Q: What does r²SCAN+rVV10 give for a wurtzite Ga0.67Sc0.33N(0001) film sandwiched between two Au(111) electrodes under short-circuit boundary conditions (8 cation planes thick, ordered alloy with zigzag chains of the rarer cation, fcc Au strained to fit the film, abrupt single-domain model) (remark: not checked against measurements)?
A: The internal electric field along the film normal (positive along the polarization) is -3.1 MV/cm.

Task: estimate the r²SCAN+rVV10 result for a polar Pca2_1 ZrO2(111) slab between the (0001) faces of two ruthenium electrodes shorted together (6 cation planes thick, hcp Ru strained to fit the film, abrupt single-domain model, polarization counted from cubic fluorite, with 1/2 F added for each outermost cation at its top interface, polarized away from the top interface) (remark: not checked against measurements).
Answer: internal electric field along the film normal (positive along the polarization) 1.5 MV/cm

Q: What does r²SCAN+rVV10 give for a polar Pca2_1 ZrO2(001) slab between the (110) faces of two tungsten electrodes shorted together (8 cation planes thick, bcc W strained to fit the film, abrupt single-domain model, polarization counted from cubic fluorite, with 1/2 O added and 1/2 H added for each outermost cation at its top interface, polarized away from the top interface) (remark: not checked against measurements)?
A: The internal electric field along the film normal (positive along the polarization) is 2.6 MV/cm.

Q: What does r²SCAN+rVV10 give for a short-circuited CoSi2(110)/Hf0.5Zr0.5O2(001)/CoSi2(110) capacitor with a ferroelectric Pca2_1 film (8 cation planes thick, ordered alloy, fluorite-type CoSi2 strained to fit the film, abrupt single-domain model, polarization counted from cubic fluorite) (remark: not checked against measurements)?
A: The internal electric field along the film normal (positive along the polarization) is 2.4 MV/cm.

Q: What does LDA on r²SCAN+rVV10 geometries give for a shorted capacitor of wurtzite ZnO (0001) between N-ended HfN(111) electrodes (8 cation planes thick, rock-salt HfN strained to fit the film, abrupt single-domain model) (remark: not checked against measurements; an electrode reconstructed; sensitive to the k-mesh; carriers spilled into the film in r2SCAN+rVV10, so barriers and fields reflect a pinned band edge, not the interface)?
A: The internal electric field along the film normal (positive along the polarization) is 4.6 MV/cm.

Task: estimate the LDA on r²SCAN+rVV10 geometries result for a short-circuited capacitor of tetragonal P42/nmc HfO2(100) with Ta-terminated TaN(111) electrodes (8 cation planes thick, clamped to the polar phase's lattice, pseudocubic indices, fourfold axis in the plane along the polar phase's long axis, rock-salt TaN strained to fit the film, abrupt single-domain model) (remark: not checked against measurements; an electrode reconstructed).
Answer: magnitude of the normal component of the electric field within the film 0.0 MV/cm

Task: estimate the r²SCAN+rVV10 result for a polar Pca2_1 Hf0.5Zr0.5O2(001) slab between the (111) faces of two aluminum electrodes shorted together (8 cation planes thick, ordered alloy, fcc Al strained to fit the film, abrupt single-domain model, polarization counted from cubic fluorite) (remark: not checked against measurements; the electrode is strained by up to 6.9%).
Answer: internal electric field along the film normal (positive along the polarization) 1.1 MV/cm

Q: What does LDA on r²SCAN+rVV10 geometries give for an MFM capacitor at V = 0 (film: Pca21 Hf0.5Zr0.5O2 (001), both electrodes: TiN (111) with Ti termination) (8 cation planes thick, ordered alloy, rock-salt TiN strained to fit the film, abrupt single-domain model, polarization counted from cubic fluorite, with La in place of all the outermost cations and 1/2 O removed for each outermost cation at its top interface, polarized away from the top interface) (remark: not checked against measurements; the film became distorted at an interface)?
A: The internal electric field along the film normal (positive along the polarization) is -7.4 MV/cm.

Task: estimate the PBEsol on r²SCAN+rVV10 geometries result for a capacitor at V = 0 (film: wurtzite Al0.67Sc0.33N (0001), both electrodes: TiN (111) with Ti termination) (8 cation planes thick, ordered alloy with zigzag chains of the rarer cation, rock-salt TiN strained to fit the film, single domain, with 1/3 F added for each outermost cation at its top interface, polarized away from the top interface) (remark: not checked against measurements; the electrode is strained by up to 5.6%; an interface reacted; a band edge is near the Fermi level in r2SCAN+rVV10, so carriers may spill into the film).
Answer: internal electric field along the film normal (positive along the polarization) 8.2 MV/cm

Task: estimate the RPBE on r²SCAN+rVV10 geometries result for a short-circuited RuAl(110)/HfO2(001)/RuAl(110) capacitor with a ferroelectric Pca2_1 film (8 cation planes thick, CsCl-type RuAl strained to fit the film, abrupt single-domain model, polarization counted from cubic fluorite) (remark: not checked against measurements).
Answer: internal electric field along the film normal (positive along the polarization) 3.7 MV/cm

Q: What does r²SCAN+rVV10 give for a polar Pca2_1 Hf0.5Zr0.5O2(001) slab between the (110) faces of two molybdenum electrodes shorted together (8 cation planes thick, ordered alloy, at +1% biaxial strain, bcc Mo strained to fit the film, abrupt single-domain model, polarization counted from cubic fluorite) (remark: not checked against measurements)?
A: The internal electric field along the film normal (positive along the polarization) is -1.2 MV/cm.

Task: estimate the TASK on r²SCAN+rVV10 geometries result for a polar Pca2_1 HfO2(001) slab between the (110) faces of two tungsten electrodes shorted together (8 cation planes thick, bcc W strained to fit the film, abrupt single-domain model, polarization counted from cubic fluorite, with 1 O added for each outermost cation at its top interface, polarized toward the top interface) (remark: not checked against measurements).
Answer: internal electric field along the film normal (positive along the polarization) 0.2 MV/cm

Q: What does TASK on r²SCAN+rVV10 geometries give for a shorted capacitor of monoclinic (P21/c) HfO2 (001) between Ru(0001) electrodes (8 cation planes thick, clamped to the polar phase's lattice, twofold axis a along the polar phase's long axis, hcp Ru strained to fit the film, abrupt single-domain model) (remark: not checked against measurements; the electrode is strained by up to 6.4%)?
A: The magnitude of the normal component of the electric field within the film is 0.1 MV/cm.

Q: What does RPBE on r²SCAN+rVV10 geometries give for an MFM capacitor at V = 0 (film: Pca21 Hf0.5Zr0.5O2 (001), both electrodes: RuO2 (100) with O termination) (8 cation planes thick, ordered alloy, rutile RuO2 strained to fit the film, abrupt single-domain model, polarization counted from cubic fluorite, with 1/2 O removed and 1/2 F added for each outermost cation at its top interface, polarized toward the top interface) (remark: not checked against measurements; an electrode reconstructed)?
A: The internal electric field along the film normal (positive along the polarization) is -7.1 MV/cm.

Task: estimate the RPBE on r²SCAN+rVV10 geometries result for a wurtzite Al0.67Sc0.33N(0001) film sandwiched between two Pt(111) electrodes under short-circuit boundary conditions (8 cation planes thick, ordered alloy with zigzag chains of the rarer cation, fcc Pt strained to fit the film, abrupt single-domain model, with Ru in place of the metal of the electrode's first plane at its top interface, polarized toward the top interface) (remark: not checked against measurements).
Answer: internal electric field along the film normal (positive along the polarization) 0.1 MV/cm

Q: What does PBEsol on r²SCAN+rVV10 geometries give for an MFM capacitor at 0 V (ferroelectric: Pca21 ZrO2 (001), both electrodes: Ni-terminated NiSi2 (001)) (8 cation planes thick, fluorite-type NiSi2 strained to fit the film, abrupt single-domain model, polarization counted from cubic fluorite) (remark: not checked against measurements; the electrode is strained by up to 5.8%)?
A: The internal electric field along the film normal (positive along the polarization) is 3.3 MV/cm.

Task: estimate the LDA on r²SCAN+rVV10 geometries result for a shorted ferroelectric capacitor with P4mm KNbO3(001) meeting the terminal Ru plane of RuAl(001) at both interfaces (16 cation planes thick, ending in NbO2 below and KO above, CsCl-type RuAl strained to fit the film, abrupt single-domain model, polarized away from the top interface) (remark: not checked against measurements; the electrode is strained by up to 5.8%; sensitive to the k-mesh; carriers spilled into the film in r2SCAN+rVV10, so barriers and fields reflect a pinned band edge, not the interface).
Answer: internal electric field along the film normal (positive along the polarization) -1.5 MV/cm

Q: What does RPBE on r²SCAN+rVV10 geometries give for ferroelectric t-PbTiO3(001) (P4mm) between (001)-oriented platinum plates with no voltage across them (17 cation planes thick, ending in TiO2, fcc Pt strained to fit the film, abrupt single-domain model, with Al in place of all the outermost cations at its top interface, polarized toward the top interface, reached by spontaneous reversal from the opposite polarity) (remark: not checked against measurements; carriers spilled into the film in r2SCAN+rVV10, so barriers and fields reflect a pinned band edge, not the interface)?
A: The internal electric field along the film normal (positive along the polarization) is -2.1 MV/cm.

Q: What does r²SCAN+rVV10 give for a polar Pca2_1 Hf0.5Zr0.5O2(111) slab between the (0001) faces of two ruthenium electrodes shorted together (6 cation planes thick, ordered alloy, hcp Ru strained to fit the film, abrupt single-domain model, polarization counted from cubic fluorite, with Ta in place of the metal of the electrode's first plane at its top interface, polarized away from the top interface) (remark: not checked against measurements; an electrode reconstructed)?
A: The internal electric field along the film normal (positive along the polarization) is 5.2 MV/cm.

Q: What does RPBE on r²SCAN+rVV10 geometries give for a shorted capacitor of tetragonal (P4mm) KNbO3 (001) between TiN(001) electrodes (16 cation planes thick, ending in NbO2 below and KO above, rock-salt TiN strained to fit the film, started as one domain, polarized toward the top interface, polarity named as it started) (remark: not checked against measurements; the electrode is strained by up to 6.0%; the film split into two opposed domains, so its polarization and field are only means; carriers spilled into the film in r2SCAN+rVV10, so barriers and fields reflect a pinned band edge, not the interface; rough, as the potential in the film isn't linear)?
A: The internal electric field along the film normal (positive along the polarization) is -1.0 MV/cm.

Task: estimate the RPBE on r²SCAN+rVV10 geometries result for a wurtzite AlN(0001) film sandwiched between two Pt(111) electrodes under short-circuit boundary conditions (8 cation planes thick, fcc Pt strained to fit the film, abrupt single-domain model, with 1 N removed and 1 O added for each outermost cation at its top interface, polarized toward the top interface) (remark: not checked against measurements; an electrode reconstructed).
Answer: internal electric field along the film normal (positive along the polarization) -13.6 MV/cm

Q: What does r²SCAN+rVV10 give for a shorted capacitor of polar (Pca21) Hf0.5Zr0.5O2 (001) on Ti-ended TiN(111) and under W(110) (8 cation planes thick, ordered alloy, rock-salt TiN and bcc W strained to fit the film, abrupt single-domain model, polarization counted from cubic fluorite, polarized toward the top interface) (remark: not checked against measurements)?
A: The internal electric field along the film normal (positive along the polarization) is 5.5 MV/cm.

Q: What does RPBE on r²SCAN+rVV10 geometries give for a shorted capacitor of wurtzite Al0.67Sc0.33N (0001) between Ru(0001) electrodes (8 cation planes thick, ordered alloy with zigzag chains of the rarer cation, hcp Ru strained to fit the film, abrupt single-domain model, with 2/3 N added for each outermost cation at its top interface, polarized away from the top interface) (remark: not checked against measurements)?
A: The internal electric field along the film normal (positive along the polarization) is -4.3 MV/cm.

Task: estimate the LDA on r²SCAN+rVV10 geometries result for a metal–ferroelectric–metal stack (P4mm PbTiO3 (001) film, VN (001) electrodes, short-circuited) (16 cation planes thick, ending in TiO2 below and PbO above, rock-salt VN strained to fit the film, abrupt single-domain model, polarized away from the top interface) (remark: not checked against measurements; the electrode is strained by up to 5.3%; sensitive to the k-mesh; carriers spilled into the film in r2SCAN+rVV10, so barriers and fields reflect a pinned band edge, not the interface).
Answer: internal electric field along the film normal (positive along the polarization) -0.3 MV/cm

Q: What does PBEsol on r²SCAN+rVV10 geometries give for a shorted capacitor of wurtzite Zn0.67Mg0.33O (0001) between Al-ended RuAl(001) electrodes (8 cation planes thick, ordered alloy with zigzag chains of the rarer cation, CsCl-type RuAl strained to fit the film, abrupt single-domain model) (remark: not checked against measurements; the electrode is strained by up to 5.9%; sensitive to the k-mesh; carriers spilled into the film in r2SCAN+rVV10, so barriers and fields reflect a pinned band edge, not the interface)?
A: The internal electric field along the film normal (positive along the polarization) is -1.7 MV/cm.

Q: What does PBEsol on r²SCAN+rVV10 geometries give for a polar Pca2_1 Hf0.5Zr0.5O2(001) slab between the (110) faces of two tungsten electrodes shorted together (8 cation planes thick, ordered alloy, bcc W strained to fit the film, abrupt single-domain model, polarization counted from cubic fluorite, with Mo in place of all the outermost cations and 1 O added for each outermost cation at its top interface, polarized away from the top interface) (remark: not checked against measurements; sensitive to spin)?
A: The internal electric field along the film normal (positive along the polarization) is -0.9 MV/cm.